At the HSE06 level, a neutral In vacancy (site 4 of 5) in In7GaTe8 (C2) (32-atom cell, from the pure elements) (remark: doubtful: it includes the strain energy of another functional's geometry) shows an E_f of 0.16 eV.